First-principles data

Compound; Space group; Theory; Bulk modulus [GPa]
tetragonal TaSi2C3; No. 119; PBEsol; 212
Zr3InC; C2/m; PBEsol; 123
tetragonal ZnAuYLa; No. 99; PET-MAD-S 1.6 (machine-learned potential); 64
tetragonal SnAgY2; No. 123; HSE06; 67
monoclinic Sn3NiIr7Ge; No. 8; SevenNet-l3i5 (machine-learned potential); 204
tetragonal GaAlAg4Y6; No. 139; PBEsol; 74
orthorhombic TaSc4PN4; No. 71; MACE-MPA-0 (machine-learned potential); 185
tetragonal Zr2Si2TeS; No. 99; PBEsol; 95